DFT results

BaSrMn2O6 [P-6m2], uniaxial strain ε = +2.4% along [1-100]
functional: DFT (LDA)
remark: not the ground state
maximum spin magnetic moment on a single atom: 2.348 μB

V4MnGeSi2 [I4/mcm]
functional: DFT-PBE
maximum spin magnetic moment on a single atom: 1.540 μB

NiZn3Ge2O8 [Pmc21]
functional: DFT (r2SCAN)
maximum spin magnetic moment on a single atom: 1.710 μB

Li2FeRh2C2 [Pbam]
functional: DFT-PBE
maximum spin magnetic moment on a single atom: 0.000 μB

Gd2CoSi2 [C2/m]
functional: PBE+U
maximum spin magnetic moment on a single atom: 7.050 μB

RuCoNi [I4mm]
functional: DFT-PBEsol
remark: doubtful
maximum spin magnetic moment on a single atom: 0.780 μB

Rb3Mg2FeF9 [P63/mmc]
functional: DFT (r2SCAN)
maximum spin magnetic moment on a single atom: 3.710 μB

MgCo5O6 [P3m1], at a pressure of 8 GPa
functional: DFT-PBE
maximum spin magnetic moment on a single atom: 2.500 μB